{"formula": "LaNiPtSb2", "sg": "P4/nmm", "xc": "r²SCAN", "cell volume per atom [A^3/atom]": 21}
{"formula": "Sr2In3Ga4Al", "sg": "P-4m2", "xc": "r²SCAN", "product of resistivity and electron mean free path along the least favourable axis [×10⁻¹⁶ Ω m²]": 87.7}
{"formula": "Mo2TeSeS2", "sg": "P3m1", "xc": "r2SCAN+rVV10", "Bader partial charge averaged over Mo sites [e]": 1.08, "Bader partial charge averaged over Te sites [e]": -0.26, "Bader partial charge averaged over Se sites [e]": -0.53, "Bader partial charge averaged over S sites [e]": -0.69}
{"formula": "PuTiCl6", "sg": "C2/m", "xc": "r2SCAN+U+rVV10", "distance to the convex hull [meV/atom]": 71, "calculated density [g/cc]": 3.96, "formation energy per atom including spin-orbit coupling [eV/atom]": -2.078}
{"formula": "Ti6IrN4", "sg": "Cmcm", "xc": "r²SCAN", "3d-projected electron count per Ti site in the occupied bands": 2.6, "normalized first moment of the occupied Ti 3d projected density of states about EF [eV]": -3.15, "5d-projected electron count per Ir site in the occupied bands": 7.9, "normalized first moment of the occupied Ir 5d projected density of states about EF [eV]": -3.57, "2p-projected electron count per N site in the occupied bands": 4.2, "normalized first moment of the occupied N 2p projected density of states about EF [eV]": -5.43}
{"formula": "La2Ta3O8S2", "sg": "Pnnm", "xc": "r²SCAN", "hole effective mass along [001] [m_e]": 38}
{"formula": "Ti4Ta4W3", "sg": "C2/m", "xc": "r²SCAN", "product of resistivity and electron mean free path along the least favourable axis [×10⁻¹⁶ Ω m²]": 23.1}
{"formula": "Fr2ZrI6", "sg": "Fm-3m", "xc": "r2SCAN+rVV10", "Bader partial charge averaged over Fr sites [e]": 0.84, "Bader partial charge averaged over Zr sites [e]": 2.05, "Bader partial charge averaged over I sites [e]": -0.62}
{"formula": "Zr2IrSi2", "sg": "Immm", "xc": "r²SCAN", "cell volume per atom [A^3/atom]": 17}
{"formula": "KNaPdTe2", "sg": "Cmc2_1", "xc": "r2SCAN+rVV10", "distance to the convex hull [meV/atom]": 24, "cohesive energy of the solid [eV/atom]": 3.15, "calculated density [g/cc]": 4.75, "formation energy per atom including spin-orbit coupling [eV/atom]": -0.843}
{"formula": "Ba3AgO", "sg": "C2/m", "xc": "r2SCAN+rVV10", "interband contribution to ε2 at 3 eV": 4.1, "interband contribution to ε2 at 5 eV": 3.5}
{"formula": "BaBe2H6", "sg": "C2/c", "xc": "r²SCAN", "abs(CQ) for Be [MHz]": 0.458, "highest NQR transition frequency for Be [MHz]": 0.261}
{"formula": "C10H8CdCl2N2", "sg": "C2/c", "xc": "r2SCAN+rVV10", "effective mass of electrons [m_e]": 5.00}
{"formula": "C10H16N2O7", "sg": "P1", "xc": "r2SCAN+rVV10", "calculated density [g/cc]": 1.49}
{"formula": "Ti2Ni", "sg": "Fd-3m", "xc": "r²SCAN", "bulk modulus B [GPa]": 151}
{"formula": "Bi2ZnF8", "sg": "C2/m", "xc": "r²SCAN", "bulk modulus B [GPa]": 70}
{"formula": "CaZr(PO4)2", "sg": "C2/m", "xc": "r²SCAN", "energy spacing of the two uppermost valence bands [eV]": 0.33}
{"formula": "SrTe2", "sg": "C2/c", "xc": "r2SCAN+rVV10", "calculated SOC-corrected minimum direct gap [eV]": 0.34}
{"formula": "MgIr2Ga3", "sg": "Cmmm", "xc": "r²SCAN", "interband contribution to ε2 at 3 eV": 4.8, "interband contribution to ε2 at 5 eV": 12}
{"formula": "Rb2NaScAt6", "sg": "Fm-3m", "xc": "r2SCAN shifted to the HSE06 gap+SOC", "long-wavelength index of refraction": 2.11, "ion-clamped dielectric constant": 4.45, "refractive index at 589 nm": 2.33, "energy at which direct absorption first reaches 1 per micrometre [eV]": 2.50, "calculated excess of the optical onset over the energy gap [eV]": 0.06, "energy at which direct absorption first reaches 10 per micrometre [eV]": 2.70}
{"formula": "KNaMn2Cl6", "sg": "C2/c", "xc": "r2SCAN+U+rVV10", "cell volume per atom [A^3/atom]": 28}
{"formula": "HoTl", "sg": "Pm-3m", "xc": "r²SCAN", "reflectivity at 450 nm [%]": 65, "reflectivity at 550 nm [%]": 64, "reflectivity at 633 nm [%]": 62, "reflectivity at 650 nm [%]": 62}
{"formula": "Sr9CaSi6", "sg": "I4/m", "xc": "r²SCAN", "L*": 73, "CIE a*": -3, "CIE 1976 b* coordinate": -2, "C*": 4}
{"formula": "YGeS3", "sg": "P2_1/c", "xc": "r²SCAN", "electron effective mass at 5° from [10−1] [m_e]": 0.90, "effective electron mass in the b direction [m_e]": 3.0, "conduction-band effective mass 26° off the bc-plane normal [m_e]": 5.0}